Simulation summary

## a-Al2O3 (7.2 OH/nm²), surface Al atom (bonded to 5 O, and to O of the adsorbate; 1.9 Å below the adsorbate-free surface's top heavy atom) beside intact adsorbed MeSO3H, 0.90 nm⁻² coverage
r²SCAN+rVV10 results
remark: one small patch, and a learned potential made the glass; the surface is metastable, as it has a lower form; at best metastable, as a reacted form is lower
shortest Al–O bond: 1.82 angstrom
longest Al–O bond length: 2.14 angstrom
surface–adsorbate Al–O bond length: 1.93 angstrom